Computed values

SrCaAl2Si2N6 (space group P1), electrons | HSE06 + SOC | thermoelectric power at 300 K and a carrier density of 1e+18 cm⁻³ -596 μV K⁻¹ | thermoelectric power at 300 K and a carrier density of 1e+19 cm⁻³ -398 μV K⁻¹ | thermoelectric power at 300 K and a carrier density of 1e+20 cm⁻³ -205 μV K⁻¹ | thermoelectric power at 300 K and a carrier density of 1e+21 cm⁻³ -62 μV K⁻¹
Ba2Fe3O8 (space group P-1), at 600 K | r²SCAN+U | cubic anharmonic force as a percentage of the harmonic force at classical thermal displacements 24 | four-phonon percentage of the total scattering rate of heat-carrying phonons 14 | percentage contribution of tunneling to thermal conductivity 27
Ba3SrTe4 (space group Cmmm) | r²SCAN+rVV10 | rms displacement u_rms of Ba along [100] at T = 298 K 0.111 Å | r.m.s. amplitude of vibration of barium parallel to the b axis at 298 K 0.113 Å | rms displacement of Ba along c at 298 K 0.109 Å | rms displacement u_rms of Sr along [100] at T = 298 K 0.115 Å | r.m.s. amplitude of vibration of strontium parallel to the b axis at 298 K 0.117 Å | rms displacement of Sr along c at 298 K 0.116 Å
MgAlO(PO4) (space group P21/c) | r2SCAN | highest lattice vibrational frequency 1220 cm⁻¹ | maximum longitudinal phonon frequency at the Gamma point 1220 cm⁻¹ | phonon band center 515 cm⁻¹ | Debye temperature θD from the average phonon frequency 989 K | max. phononic bandgap width 102 cm⁻¹ | ZPVE 95.8 meV atom⁻¹
MoO3 (space group Pna21), absolute temperature 300 K | r2SCAN | ω at 50% κph accumulation 98 cm⁻¹ | ω at 90% κph accumulation 593 cm⁻¹
Ca2OTe (space group P4/nmm) | r2SCAN | rms displacement of Ca along c at 298 K 0.116 Å | √⟨u_⊥c²⟩ of Ca at 298 K 0.101 Å | rms displacement of O along c at 298 K 0.090 Å | √⟨u_⊥c²⟩ of O at 298 K 0.097 Å | rms displacement of Te along c at 298 K 0.102 Å | √⟨u_⊥c²⟩ of Te at 298 K 0.103 Å
Ge(TeO3)2 (space group P21/c), at 300 K | r2SCAN | median phonon group velocity (heat-carrying modes, κ_max direction) 2.0 km/s | median lifetime of heat-carrying phonons along the direction of highest thermal conductivity 20 ps
TiSnGeO6 (space group P-31c), absolute temperature 300 K | r2SCAN | cubic anharmonic force as a percentage of the harmonic force at classical thermal displacements 13 | four-phonon percentage of the total scattering rate of heat-carrying phonons 3 | percentage contribution of tunneling to thermal conductivity 4